First-principles data

| Compound | System | Theory | Remark | E_des of the etch product [eV] |
|---|---|---|---|---|
| fluorinated monoclinic ZrO2(-111), with 18.0 F per nm² | reaction Zr(acnac)* + 3 F* → Zr vacancy + ZrF3(acnac)(g) (acnac = 4-iminopent-2-en-2-olate) at a top Zr atom (originally bonded to 6 F; already out on the surface, 6.4 Å from its lattice site), in a rebuilt form of the surface, 1.33 nm² cell | rev-vdW-DF2//r2SCAN+rVV10 | not checked against measurements; includes a rearrangement of the surface; the surface has many rebuilt forms, and lower ones may exist; the surface is metastable, as it has a lower form | 2.68 |
| β-ZrF4 (100) facet | reaction Zr(dmae)3* + F* → Zr vacancy + ZrF(dmae)3(g) (dmae = 2-dimethylaminoethoxide) at a top Zr atom (originally bonded to 6 F), 1.54 nm² supercell | RPBE//r2SCAN+rVV10 | not checked against measurements; a state may be metastable | -0.91 |
| (001)-oriented SnF4 surface | reaction Sn(DME)* + 4 F* → Sn vacancy + SnF4(DME)(g) (DME = 1,2-dimethoxyethane) at a top Sn atom (originally bonded to 6 F), 1.65 nm² supercell | r2SCAN+rVV10 | not checked against measurements | 4.17 |
| F-covered bixbyite Y2O3(111) with 3.1 F atoms per nm² | reaction YH2* + F* → Y vacancy + YH2F(g) at a top Y atom (originally bonded to 3 O and 3 F), 1.94 nm² supercell | rev-vdW-DF2//r2SCAN+rVV10 | not checked against measurements | 7.94 |